Q: What does r2SCAN+rVV10 give for a vacuum-separated HfO2 (110) slab containing 8 cation planes and constructed from the tetragonal structure (space group P42/nmc) (H2O adsorbed on both surfaces at 2 per 26 Å² each, indexed to lattice parameters 3.6, 3.6 and 5.2 Å) (remark: not checked against measurements; it may have no barrier to the lower form; only metastable)?
A: The average cation Bader charge in cation layer 1 from the surface (averaged over both surfaces) is 2.70 e, the average cation Bader charge in cation layer 2 from the surface (averaged over both surfaces) is 2.66 e, the average cation Bader charge in cation layer 3 from the surface (averaged over both surfaces) is 2.67 e and the average cation Bader charge in cation layer 4 from the surface (averaged over both surfaces) is 2.67 e.

Q: What does r2SCAN+rVV10 give for a free-standing (011) film of 8 cation layers cut from polar orthorhombic (Pca21) ZrO2 (polar axis c, with 3 HCl taken up on each face per 38 Å² cell) (remark: not checked against measurements; it may have no barrier to the lower form; only metastable)?
A: The mean QTAIM charge of the cations in cation plane 1 from the surface at the positive end of the polarization is 2.63 e, the mean QTAIM charge of the cations in cation plane 2 from the surface at the positive end of the polarization is 2.69 e, the mean QTAIM charge of the cations in cation plane 3 from the surface at the positive end of the polarization is 2.68 e, the mean QTAIM charge of the cations in cation plane 4 from the surface at the positive end of the polarization is 2.68 e, the mean QTAIM charge of the cations in cation plane 5 from the surface at the positive end of the polarization is 2.69 e and the mean QTAIM charge of the cations in cation plane 6 from the surface at the positive end of the polarization is 2.69 e.

Q: What does r2SCAN+rVV10 give for an unsupported 6-cation-layer Hf0.5Zr0.5O2 (010) slab cleaved from the monoclinic P21/c phase (alternate-plane Hf/Zr ordering, 1 O_ads (peroxo) per 27 Å² on each side) (remark: not checked against measurements)?
A: The average cation Bader charge in cation layer 1 from the surface (averaged over both surfaces) is 2.62 e, the average cation Bader charge in cation layer 2 from the surface (averaged over both surfaces) is 2.66 e and the average cation Bader charge in cation layer 3 from the surface (averaged over both surfaces) is 2.66 e.